Calculated properties

Calculations on the reactant complex of the gas-phase protolysis Zr(OH)2Cl2 + H2O → Zr(OH)3Cl + HCl (singlet) with PBE0-D3(BJ)//ωB97X-D3(BJ) (remark: not checked against measurements) yield a H_rel (298 K, separated reactants as zero) of -57.0 kJ mol⁻¹.